Calculated properties

C14 YOs2 in P63/mmc, No. 194 / RPBE (remark: not checked against measurements; the lattice has imaginary phonons at 295 K in one or more functionals) / squared Drude plasma frequency (ħω_p)² along a: 12.4 eV² / squared Drude plasma frequency (ħω_p)² along c: 22.7 eV²
CoPtO2 in R-3m / DFT-r2SCAN (remark: not checked against measurements) / squared Drude plasma frequency (ħω_p)² along a: 35.0 eV² / squared Drude plasma frequency (ħω_p)² along c: 0.0152 eV²